SiO2 (amorphous, surface OH: 4.1 nm⁻²), band of the Hf-N stretch of N bonded to two C and Hf (mixed with the rock of CH3 bonded to N; the 2nd highest in wavenumber of 3 such; one mode per cell) at the reacting site after the step O-H* + Hf(NEtMe)4 → O-Hf(NEtMe)3* + HNEtMe, 1.5 nm² surface cell | rev-vdW-DF2 (remark: not checked against measurements; one small patch, and a learned potential made the glass; the product may have lower forms) | infrared intensity (per cell, field normal to the surface): 0.8 km/mol
2×1-reconstructed (100) face of silicon with each row consisting of identically oriented NH2–Si–Si–H dimers, band of the wag of NH2 bonded to Si (mixed with the Si-N stretch of NH2 bonded to Si; 4 modes per cell), 1.2 nm² surface cell | GGA-PBEsol (remark: not checked against measurements) | infrared intensity (per cell, field normal to the surface): 200 km/mol